Crystal; Space group; Theory; V/N [Å^3/atom]
monoclinic Mg6S5Se; C2/m, No. 12; DFT-PBEsol; 17.9